Formula; Case; Functional; Remark; Result
CHC(ads) on CN-precovered Ru(0001) with a CN areal density of 3.9 × 10^14 cm⁻²; surface cell area 1.02 nm²; RPBE//rev-vdW-DF2; the same calculation in rev-vdW-DF2 missed its lab check on clean surfaces; "formation energy referenced to gas-phase CH4 and H2 3.21 eV; change in adsorbate binding energy from the clean surface (positive = weakened, negative = strengthened) 0.63 eV"
TiCpCl2 adsorbed on Si-terminated C49-TiSi2(021) (axes a < c < b); -; RPBE//rev-vdW-DF2; "the same calculation in rev-vdW-DF2 missed its lab check; the surface itself rearranges"; formation energy (reference phases: Ti(s), CH4(g), HCl(g), H2(g)) 2.66 eV